First-principles data

the B2CS(110) surface in No. 122 (8.8 Å thick) was studied in HSEsol, where its EA equals 4.01 eV.